Simulation summary

We ran HSE06 on CaZn$_{2}$AsN (Cmcm, No. 63) and found that its theoretical E$_{g}$ is 0.60 eV.